Computed values

HISS run on H interstitial in amorphous Sn-Zn-O (Sn:Zn = 1:1), average over sites (remark: a learned potential made the glass; leaves out levels buried in the valence band, so may be too shallow) finished: position of the filled H Kohn–Sham state relative to the CBM at charge -1 = -2.67 eV
DFT-HSE06 run on interstitial H in amorphous In-Sn oxide (In:Sn = 9:1), mean over sites (remark: a learned potential made the glass; probably too shallow; leaves out levels buried in the valence band, so may be too shallow) finished: position of the filled H Kohn–Sham state relative to the CBM at charge -1 = -1.44 eV